Computed values

Calculations on Zn7S3Te2Se2 [Imm2] with Stillinger-Weber (force field) yield a polycrystalline shear wave velocity of 2.643 km s⁻¹ and a θ_D^el of 309.1 K.

Calculations on a (1 0 0)-oriented LaRu2GeP surface [#107] (8.3-Å-thick slab) with hybrid DFT (HSE06) yield a WF of 4.03 eV.

Calculations on Au_Zr in scheelite-type ZrSiO4 (25% Au-doped) with LAK yield a net spin magnetic moment per cell of 1 μ_B and a maximum local spin moment of 0.436 μ_B.

With DFT (r2SCAN), we obtain for neutral V_Cd (site 3 of 4) in Cd4Zn3Te7 [#44] (simulation box of 28 atoms) a theoretical largest energy gap near the Fermi level of 1.329 eV and a theoretical ε(lowest unoccupied) − ε(highest occupied) of 0.000 eV.